First-principles data

| Formula | Symmetry | System | Method | Emission FWHM at 300 K for hole capture in charge state +1 [eV] |
|---|---|---|---|---|
| MgZn7Se8 | F-43m | W on Zn's site, an ordered alloy, on the 4b site with 4 Se neighbours at a mean 2.47 Å | HSE06 | 0.37 |